Calculated properties

Within rev-vdW-DF2, dissociation of adsorbed cyclo[C(CH)CCHCHCH] into cyclo[C(C)CCHCHCH]* and H* on Al/Sc-terminated Al₃Sc(111) is found to have a length of the breaking C-H bond in the transition state of 1.64 Å, a magnitude of the TS imaginary frequency with the slab atoms held fixed of 1114 1/cm, a net QTAIM charge on the adsorbate in the transition state of -3.22 e and a zero-point energy correction to the forward activation energy of -0.16 eV.
Within rev-vdW-DF2, the reaction of adsorbed cyclo[C(CCH)CHCH(O)CHCHCH] with adsorbed O to adsorbed cyclo[C(CC)CHCH(O)CHCHCH] and OH on Mo(111) is found to have a length of the breaking C-H bond in the transition state of 1.43 Å, a d(H–O) at the transition state for the incipient bond of 1.37 Å, a magnitude of the TS imaginary frequency with the slab atoms held fixed of 1417 1/cm, a net QTAIM charge on the adsorbate in the transition state of -3.47 e and a zero-point energy correction to the forward activation energy of -0.13 eV.
Within rev-vdW-DF2, the reaction CH2C* → CHC* + H* on Ru(0001) is found to have a length of the breaking C-H bond in the transition state of 1.48 Å, a magnitude of the TS imaginary frequency with the slab atoms held fixed of 809 1/cm, a net QTAIM charge on the adsorbate in the transition state of -0.71 e and a zero-point energy correction to the forward activation energy of -0.18 eV.
Within rev-vdW-DF2, the loss of one H atom from adsorbed CH₂CC to the Al/Co-terminated CoAl(110) surface, leaving CHCC* and H* is found to have a length of the breaking C-H bond in the transition state of 1.62 Å, a magnitude of the TS imaginary frequency with the slab atoms held fixed of 772 1/cm, a net QTAIM charge on the adsorbate in the transition state of -1.61 e and a zero-point energy correction to the forward activation energy of -0.14 eV.
the reaction CH* → C* + H* on N/Ti-terminated TiN(100) was studied in rev-vdW-DF2, where its length of the breaking C-H bond in the transition state equals 2.05 Å, its magnitude of the TS imaginary frequency with the slab atoms held fixed equals 554 1/cm, its net QTAIM charge on the adsorbate in the transition state equals -0.26 e and its zero-point energy correction to the forward activation energy equals -0.16 eV.
the loss of one H atom from adsorbed CH₃N(CH)CH₃ to the Al/Rh-terminated RhAl(110) surface, leaving CH₃N(C)CH₃* and H* was studied in rev-vdW-DF2, where its length of the breaking C-H bond in the transition state equals 1.46 Å, its magnitude of the TS imaginary frequency with the slab atoms held fixed equals 611 1/cm, its net QTAIM charge on the adsorbate in the transition state equals -0.16 e and its zero-point energy correction to the forward activation energy equals -0.14 eV.
Within rev-vdW-DF2, the reaction CH3CH2CH2CH2* → CH3CH2CH2CH* + H* on Al/Ir-terminated IrAl(110) is found to have a length of the breaking C-H bond in the transition state of 1.58 Å, a magnitude of the TS imaginary frequency with the slab atoms held fixed of 673 1/cm, a net QTAIM charge on the adsorbate in the transition state of -0.21 e and a zero-point energy correction to the forward activation energy of -0.11 eV.
the decomposition CH₂NCH* → CH₂NC* + H* over Ni-terminated δ-Ni₂Si(100), indexed with b < a < c was studied in rev-vdW-DF2, where its length of the breaking C-H bond in the transition state equals 1.29 Å, its magnitude of the TS imaginary frequency with the slab atoms held fixed equals 379 1/cm, its net QTAIM charge on the adsorbate in the transition state equals -0.58 e and its zero-point energy correction to the forward activation energy equals -0.13 eV.